r²SCAN run on Y5Ta2O12 (C2/m) finished: equilibrium crystal shape (ECS) elongation = 1.32, ECS flatness = 1.08, fractional area of the dominant set of symmetry-equivalent faces on the Wulff polyhedron = 42 %, weighted surface energy of the Wulff shape = 1.162 J/m2, formation energy at a particle size of 5 nm = -3.502 eV atom⁻¹, ECS sphericity = 0.91
r2SCAN+rVV10 run on Pt4Cu3 (R3) finished: net spin moment = 0.00 μB per atom